Calculated properties

compound & space group & measured & functional & result \\
\hline
Hg2GeSe4 & I-4 & band gap = 1.17 eV (low-temperature tetragonal) & HSE06 & computed band-gap energy 1.24 eV \\
pyrite-type MgSe2 & Pa-3 & - & r2SCAN & mass density 4.46 g/cm^3; decomposition energy (negative if stable) -12 meV atom⁻¹; cohesive energy of the solid 3.25 eV per atom \\